Formula  System  Method  Remark  Result
Al(N(CH3)2)F2 adsorbed on Al-terminated Al3Ti(110)  -  rev-vdW-DF2  -  minimum bond length from adsorbed-species aluminum to surface titanium 2.79 Å; shortest Al(adsorbate)–Al(surface) bond length 2.82 Å; minimum bond length from adsorbed-species nitrogen to surface aluminum 2.01 Å; minimum bond length from adsorbed-species fluorine to surface aluminum 1.89 Å; intra-adsorbate Al–N bond length 1.97 Å; intra-adsorbate C–N bond length 1.48 Å
AlMe2Cl adsorbed on bare TiN(111), ending in Ti  coverage 1.08 per nm², intact  rev-vdW-DF2  the program warned about an electronic state; may include a change of the slab's magnetic state; at best metastable, as a reacted form is lower in r2SCAN+rVV10  min. d(Al–Ti), adsorbate Al to surface Ti 2.65 Å
AlCl3F adsorbed on Al-terminated γ-TiAl(110)  -  rev-vdW-DF2  -  minimum bond length from adsorbed-species aluminum to surface titanium 2.81 Å; shortest Al(adsorbate)–Al(surface) bond length 2.84 Å; minimum bond length from adsorbed-species chlorine to surface aluminum 2.30 Å; minimum bond length from adsorbed-species fluorine to surface aluminum 1.85 Å; r_max(Al–Cl), adsorbate-internal bonds 2.52 Å; intra-adsorbate Al–F bond length 1.90 Å
AlEt3 adsorbed on bare Ti(0001)  coverage 0.84 per nm², intact  rev-vdW-DF2  the program warned about an electronic state; at best metastable, as a reacted form is lower in r2SCAN+rVV10  min. d(Al–Ti), adsorbate Al to surface Ti 2.69 Å